| Formula | Symmetry | Functional | Result |
|---|---|---|---|
| Ti8IrPd3 | P4/mmm | r2SCAN | states at the Fermi level per eV per atom of its element (Ti 3d) 0.57; states at the Fermi level per eV per atom of its element (Ir 5d) 0.27; states at the Fermi level per eV per atom of its element (Pd 4d) 0.22 |
| CaMg2AgAu4 | R-3m | r2SCAN | states at the Fermi level per eV per atom of its element (Ca 3d) 0.37; states at the Fermi level per eV per atom of its element (Ag 4d) 0.039; states at the Fermi level per eV per atom of its element (Au 5d) 0.045 |
| FeNi3As2 | P-1 | r2SCAN | states at the Fermi level per eV per atom of its element (Fe 3d) 0.66; states at the Fermi level per eV per atom of its element (Ni 3d) 0.59; states at the Fermi level per eV per atom of its element (As 4s) 0.045; states at the Fermi level per eV per atom of its element (As 4p) 0.27 |
| NiFeIrO6 | P-31c | r2SCAN+U | states at the Fermi level per eV per atom of its element (Ni 3d) 0.099; states at the Fermi level per eV per atom of its element (Fe 3d) 0.19; states at the Fermi level per eV per atom of its element (Ir 5d) 0.90; states at the Fermi level per eV per atom of its element (O 2p) 0.33 |
| CoNi2CuAl4 | R-3m | r2SCAN | states at the Fermi level per eV per atom of its element (Co 3d) 0.46; states at the Fermi level per eV per atom of its element (Ni 3d) 0.24; states at the Fermi level per eV per atom of its element (Cu 3d) 0.053; states at the Fermi level per eV per atom of its element (Al 3p) 0.15 |
| Y6Ru2Ga | Immm | r2SCAN | states at the Fermi level per eV per atom of its element (Y 4d) 0.85; states at the Fermi level per eV per atom of its element (Ru 4d) 0.60; states at the Fermi level per eV per atom of its element (Ga 4s) 0.037; states at the Fermi level per eV per atom of its element (Ga 4p) 0.41 |
| Ba4TeI4 | C2/m | r2SCAN+rVV10 | states at the Fermi level per eV per atom of its element (Ba 5d) 0.90; states at the Fermi level per eV per atom of its element (Te 5s) 0.001; states at the Fermi level per eV per atom of its element (Te 5p) 0.035; states at the Fermi level per eV per atom of its element (I 5p) 0.041 |
| TaRhIrCu | F-43m | r2SCAN | states at the Fermi level per eV per atom of its element (Ta 5d) 0.17; states at the Fermi level per eV per atom of its element (Rh 4d) 0.18; states at the Fermi level per eV per atom of its element (Ir 5d) 0.16; states at the Fermi level per eV per atom of its element (Cu 3d) 0.027 |
| Pd12PtSb3 | P4/mmm | r2SCAN | states at the Fermi level per eV per atom of its element (Pd 4d) 0.24; states at the Fermi level per eV per atom of its element (Pt 5d) 0.75; states at the Fermi level per eV per atom of its element (Sb 5s) 0.031; states at the Fermi level per eV per atom of its element (Sb 5p) 0.20 |
| FeBe5 | F-43m | r2SCAN | states at the Fermi level per eV per atom of its element (Fe 3d) 1.19 |
| Ta2Pd9Zn | P4/mmm | r2SCAN | states at the Fermi level per eV per atom of its element (Ta 5d) 0.51; states at the Fermi level per eV per atom of its element (Pd 4d) 0.062; states at the Fermi level per eV per atom of its element (Zn 3d) 0.001 |
| YCu5Au7 | Imm2 | r2SCAN | states at the Fermi level per eV per atom of its element (Y 4d) 0.57; states at the Fermi level per eV per atom of its element (Cu 3d) 0.11; states at the Fermi level per eV per atom of its element (Au 5d) 0.074 |